Simulation summary

RPBE//rev-vdW-DF2 run on the reaction SiF4* → SiF3* + F* on Mo(110) (remark: the saddle is mainly another motion than the bond's breaking) finished: energy of the transition state relative to the gas-phase reactant = 0.62 eV